Calculated properties

With ωB97X-D3(BJ), we obtain for an intermediate in the gas-phase ligand metathesis CuI + TiCl4 → CuCl + TiCl3I (singlet, with both the old and the new bonds) a distance between the Ti and I atoms that become bonded in the reaction of 2.73 Å and a Mayer bond order (MBO) of the Ti–I bond created during the reaction of 0.78.